{"formula": "NbMoCN", "sg": "#156", "case": "(112̄0) face, thickness t = 8.8 Å", "xc": "r2SCAN", "work function [eV]": 3.75}
{"formula": "WMo₃Se₆Te₂", "sg": "#6", "xc": "SevenNet-l3i5+D3(BJ) (machine-learned potential)", "V/N [Å³ per atom]": 21.1}
{"formula": "GeSiO₄", "sg": "#7", "case": "(010) face, thickness t = 14.1 Å", "xc": "HSE06@PBE", "calculated min. direct gap [eV]": 4.915}
{"formula": "Mg4ZnO5", "sg": "I4/m", "xc": "PBEsol", "lattice parameter a [Å]": 6.678, "lattice parameter c [Å]": 4.221, "theoretical density [g/cm³]": 4.280, "nearest-neighbor distance averaged over all atoms [Å]": 2.096, "shortest interatomic distance d_min [Å]": 2.092}
{"formula": "ZrTiSi₂", "sg": "#31", "case": "(100) face, thickness t = 3.7 Å", "xc": "LDA", "electronic density of states near the Fermi level (within about 0.2 eV) [states/eV per atom]": 0.770}
{"formula": "α-CdSO₄", "case": "(100) face, thickness t = 6.6 Å", "xc": "PBE", "E_vac − E_VBM [eV]": 7.63}
{"formula": "SnSiO4", "sg": "Pmn21", "case": "(100) surface, 5.9 Å film", "xc": "HSE06@PBE", "calculated band gap Eg [eV]": 3.11}
{"formula": "Ge₃Si₁₁", "sg": "#160", "case": "neutral Ge vacancy defect (next to 3 Ge and 1 Si), supercell of 42 atoms", "xc": "HSE06", "remark": "doubtful: the moment doesn't fit the electron count, so bands are partly filled on this k-mesh", "calculated energy separation between the highest filled and lowest empty states [eV]": 0.000, "total spin moment per cell [μB]": 1, "highest spin magnetic moment among all atomic sites [μB]": 0.131}
{"formula": "WReCo₂P₂", "sg": "#31", "case": "(100) face, thickness t = 7.6 Å", "xc": "PBE", "remark": "doubtful: the average over energy may be far from the value at the Fermi level itself, and can even change the other way", "electronic density of states near the Fermi level (within about 0.2 eV) [states/eV per atom]": 0.954}
{"formula": "In₅GaAs₆", "sg": "#8", "case": "(010) face, thickness t = 6.5 Å", "xc": "PBE", "calculated min. direct gap [eV]": 0.757}
{"formula": "Ti2GeSi3", "sg": "P2/c", "case": "(001) surface, 8.6 Å film", "xc": "PBE", "work function [eV]": 3.85}
{"formula": "NaNO2", "sg": "Imm2", "case": "C substituting for N, 1 in 8", "xc": "PBE", "total spin moment per cell [μB]": 1, "highest spin magnetic moment among all atomic sites [μB]": 0.533}
{"formula": "Sc₃AlN₄", "sg": "#12", "case": "(010) face, thickness t = 7.7 Å", "xc": "PBEsol", "E_surf [J m-2]": 2.88}
{"formula": "Ta3Nb2C5", "sg": "C2/m", "case": "neutral Ta-on-Nb antisite, 30-atom cell", "xc": "LDA", "electronic density of states near the Fermi level (within about 0.4 eV) [states/eV per atom]": 0.326}
{"formula": "IrRhZnGe", "sg": "#216", "case": "(110) face, thickness t = 4.3 Å", "xc": "PET-OMat-S (machine-learned potential)", "E_surf [J m-2]": 1.20}
{"formula": "K₂MgMnF₆", "sg": "#12", "case": "(110) face, thickness t = 9.3 Å", "xc": "LDA", "remark": "doubtful: it includes the strain energy of another functional's geometry", "E_surf [J m-2]": 0.59}
{"formula": "ZnSe", "sg": "#119", "case": "neutral Se vacancy defect, (001)-oriented, in-plane biaxial strain of -1%, supercell size 32 atoms", "xc": "PBE", "average outward relaxation of the first-neighbor shell around the defect [Å]": -0.142, "maximum atomic displacement in the host lattice [Å]": 0.756}
{"formula": "Sc₈Te", "sg": "#189", "xc": "SevenNet-0 (machine-learned potential)", "V/N [Å³ per atom]": 24.4}
{"formula": "SrCuSb", "sg": "P63/mmc", "case": "neutral Cu vacancy, 24-atom cell", "xc": "LDA", "remark": "doubtful: the average over energy may be far from the value at the Fermi level itself, and can even change the other way", "electronic density of states near the Fermi level (within about 0.4 eV) [states/eV per atom]": 0.168}
{"formula": "FePd", "sg": "#166", "case": "(112̄0) face, thickness t = 5.3 Å", "xc": "PBE", "work function [eV]": 4.43}
{"formula": "YPtBi", "sg": "#216", "xc": "MACE-MPA-0+D3(BJ) (machine-learned potential)", "ΔEf [eV atom⁻¹]": -1.04}
{"formula": "CaPd3O4", "sg": "Pm-3n", "case": "N substituting for O, 1 in 16", "xc": "PBE", "remark": "doubtful: it includes the strain energy of another functional's geometry", "substitution energy E_sub [eV]": 2.62}
{"formula": "CsReN₂F₂", "sg": "#15", "case": "(001) face, thickness t = 12.2 Å", "xc": "PBE", "remark": "doubtful: it includes the strain energy of another functional's geometry", "E_surf [J m-2]": -0.01}
{"formula": "Sn2Pb2SSe2Te", "sg": "Pmmm", "xc": "PBE", "ΔEf [eV atom⁻¹]": -0.43}